Zr2Nb3CrN6 in P3m1, spins ferromagnetic
functional: WC
net spin moment: 0.16 μB/atom

AgAu7CuSn2 in Cm
functional: PET-OMat-S (machine-learned potential)
mean atomic volume: 19.3 A^3/atom

Mg2AgAlTe4 in I-42m, -1% biaxial strain in the (100) plane
functional: PET-OMAD-S (machine-learned potential)
strain energy per atom: 0.801 meV/atom
mean in-plane stress (negative in compression): -0.421 GPa

Mg4STe3 in P3m1
functional: r2SCAN
electron effective mass: 0.27 m_0

GaNiPd2 in P4/mmm
functional: WC
formation energy: -0.37 eV per atom

Mn6SSeTe4 in P3m1
functional: MACE-MPA-0 (machine-learned potential)
Voigt–Reuss–Hill shear modulus: 13.36 GPa
VRH Young's modulus: 35.88 GPa
single-crystal elastic constant C11: 56.27 GPa
single-crystal elastic constant C12: 28.81 GPa
single-crystal elastic constant C13: 26.93 GPa
single-crystal elastic constant C33: 65.43 GPa

CdZnCsBO3Cl2 in R3, at 0.5 GPa
functional: DD-r2SCANH
computed direct band gap: 7.616 eV

Ge2H2Cl4 in P21/c, on the lattice of Si2H2Cl4
functional: HSE06+BSE
binding energy Eb of the lowest-energy direct exciton: 1.546 eV
optical gap (lowest bright exciton): 3.885 eV
refractive index at 589 nm including excitonic effects: 1.927

Sn3Rh7 in C2/m, -1.5% uniaxial strain along [010]
functional: r2SCAN
unit-cell edge length a: 14.35 Å
unit-cell edge length b: 3.986 Å
c: 5.606 Å
D_calc: 11.57 g/cm3
average nearest-neighbor distance ⟨dNN⟩: 2.703 Å
min. Sn–1NN distance: 2.644 Å

Ti2SSe3, two-dimensional structure
functional: PBEsol
mean density of states in a window of roughly ±0.2 eV centred on EF: 0.278 states/eV per atom

AlIn7P8 in Amm2
functional: PBEsol
min. optical phonon freq. at Γ (imag. as negative): 52.27 cm⁻¹

Ag2LaNaCl6 in R3, at 6 GPa
functional: r2SCAN
mean atomic volume: 22.9 A^3/atom

SnFeCaSrO6 in F-43m
functional: r2SCAN
mean density of states in a window of roughly ±0.2 eV centred on EF: 0.133 states/eV per atom
degree of spin polarisation around EF: 100 %
largest single-site spin moment (m_max): 3.469 μ_B

InScSe3 in P21/m
functional: PBEsol
average distance from the In site to its 6 nearest neighbors: 2.806 Å

CoCuBi in F-43m
functional: HSE06
mean density of states in a window of roughly ±0.2 eV centred on EF: 0.335 states/eV per atom
degree of spin polarisation around EF: -9.84 %
largest single-site spin moment (m_max): 1.969 μ_B

Ba4SiGe3 in Cm, -1.6% uniaxial strain along [010]
functional: PBEsol
computed bandgap energy: 0.00 eV